Within r2SCAN, a Zn atom (neighbours O at 1.90, 1.93, 1.98 and 2.03 Å; nearest metal Ga at 2.99 Å; 2.45 Å from the defect) at interstitial H (charge +1; as a hydroxyl; nearest metals Ga at 2.3 Å, Zn at 2.5 Å, Zn at 2.5 Å, In at 2.6 Å and Zn at 2.7 Å) in non-crystalline InGaZnO4 (remark: such values missed their lab check; a learned potential made the glass) is found to have a C_Q(⁶⁷Zn) of 20.7 MHz and an electric-field-gradient (EFG) asymmetry η of 0.34.